Simulation summary

Within GGA-PBEsol, zinc blende ZnO with Cd on 50% of the cation sites (stress-free, one quasi-random Zn24Cd24O48 cell) (remark: not checked against measurements) is found to have a lattice parameter a of 4.790 Å.